DFT results

crystal, symmetry, system, method, net spin moment of the cell [μB], largest spin moment on one atom [μB]
Rb2K2RhO4, C2/m, "Cr substituting for Rh, 1 in 4", r2SCAN, 9.03, 1.456
In₂CrMnO₆, P1, "N(O) (site 4 of 6), 1/18 substitution", MS-PBEl, 20, 3.714